When Zr4CoPt (P4/mcc) is calculated with r2SCAN, the V/N is 19 A^3/atom.
When ZrTi6Sn4 (R-3m) is calculated with LDA (remark: doubtful: it includes the strain energy of another functional's geometry), the ΔHf is -0.4 eV atom⁻¹.